* Ba2Ag2CoO2Se2(105) slab (space group I4/mmm), terminated by a half layer of O, with Ag beneath: r2SCAN sphere-integrated magnetisation of the outermost cobalt atoms 2.18 μB
* silver iron sulfide (AgFeS2) (space group I-42d), (101)-oriented surface, terminated by a half layer of S, with Fe beneath: r2SCAN sphere-integrated magnetisation of the outermost iron atoms 3.07 μB
* botallackite (copper oxychloride), (121)-oriented surface, terminated by 3 O, with H3Cl beneath: r²SCAN+rVV10 sphere-integrated magnetisation of the outermost copper atoms 0.65 μB
* Ag3F8(10-1) slab (space group P21/c), terminated by a half layer of Ag, with AgF3 beneath: r2SCAN sphere-integrated magnetisation of the outermost silver atoms 0.52 μB
* antiperovskite Co3CuN(111) slab, terminated by a half layer of N, with Co3Cu beneath: r2SCAN sphere-integrated magnetisation of the outermost cobalt atoms 1.68 μB
* O3-sodium titanium disulfide(10-14) slab (space group R-3m), S-terminated, with NaTi beneath: r2SCAN sphere-integrated magnetisation of the outermost titanium atoms 0.66 μB
* Cu2Ru3O8(100) slab (space group C2/m), Cu-terminated, with 3 O beneath: r2SCAN sphere-integrated magnetisation of the outermost copper atoms 0.05 μB
* rhodochrosite (manganese carbonate) (space group R-3c), (10-11)-oriented surface, terminated by a half layer of MnO2, with CO beneath: r²SCAN+U sphere-integrated magnetisation of the outermost manganese atoms 4.11 μB
* Mo3Co2N(100) slab (space group P4132), Mo-terminated, with Co beneath: r2SCAN sphere-integrated magnetisation of the outermost cobalt atoms 1.65 μB
* A15 vanadium-gallium(111) slab, terminated by a half layer of Ga, with 3 V beneath: r2SCAN sphere-integrated magnetisation of the outermost vanadium atoms 1.93 μB
* Eu4OBr6(11-20) slab (space group P63mc), terminated by Br (out of EuBr2), with EuBr (out of EuBr2) and Eu2OBr2 beneath: r²SCAN+rVV10 sphere-integrated magnetisation of the outermost europium atoms 6.70 μB
* Sr2MnO4(001) slab (space group I4/mmm), O-terminated, with Sr beneath: r²SCAN+U sphere-integrated magnetisation of the outermost manganese atoms 2.55 μB
* GdRhSi(100) slab (space group Pnma), terminated by a half layer of Gd, with a half layer of Gd and Rh beneath: r2SCAN sphere-integrated magnetisation of the outermost gadolinium atoms 7.12 μB
* YCr2Al20(110) slab (space group Fd-3m), terminated by a half layer of CrAl, with 2 Al beneath: r2SCAN sphere-integrated magnetisation of the outermost chromium atoms 3.45 μB
* Sc2Fe3Si(10-10) slab (space group P63/mmc), Sc2Fe-terminated, with 2 Fe beneath: r2SCAN sphere-integrated magnetisation of the outermost iron atoms 2.83 μB
* C8H2Mn2O6(02-21) slab (space group R-3), terminated by a half layer of O, with O, a half layer of O, C, H, Mn, HO, Mn, HC, O, C, C2O2, 2 C, MnC, C, O, CO, 2 C, 2 C, CO, O, C, MnC, 2 C, C2O2, C, O, HC, Mn, HO, Mn, H, C, 2 O, O, O, 2 O and C beneath: r²SCAN+rVV10 sphere-integrated magnetisation of the outermost manganese atoms 3.85 μB
* CoGaAl2(010) slab (space group Cmcm), Ga-terminated, with 2 Al beneath: r2SCAN sphere-integrated magnetisation of the outermost cobalt atoms 0.73 μB
* YCoC (space group P42/mmc), (001) surface, ending in half a plane of CoC over Y: r2SCAN sphere-integrated magnetisation of the outermost cobalt atoms 1.59 μB
* Sr2Co(BO3)2(20-1) slab (space group C2/m), O-terminated, with B beneath: r²SCAN+U sphere-integrated magnetisation of the outermost cobalt atoms 2.55 μB
* Cs2KVF6(01-12) slab (space group R-3m), terminated by a half layer of Cs, with F beneath: r²SCAN+U sphere-integrated magnetisation of the outermost vanadium atoms 1.51 μB
* VO3 (space group C2/m), (001) surface, ending in half a plane of O over half a plane of O and 2 O: r²SCAN+rVV10 sphere-integrated magnetisation of the outermost oxygen atoms 0.58 μB
* lithium hexafluorotitanate(III) (Li3TiF6) (space group C2/c), (010)-oriented surface, terminated by 3 Li, with Li6F12 beneath: r²SCAN+U sphere-integrated magnetisation of the outermost titanium atoms 0.69 μB
* V4MoSb4(210) slab (space group I4/m), terminated by VSb (out of V4MoSb2), with Sb, V3MoSb (out of V4MoSb2) and Sb beneath: r2SCAN sphere-integrated magnetisation of the outermost vanadium atoms 1.65 μB, sphere-integrated magnetisation of the outermost molybdenum atoms 0.64 μB
* UReC2(001) slab (space group Pnma), C-terminated, with U beneath: r2SCAN sphere-integrated magnetisation of the outermost uranium atoms 1.39 μB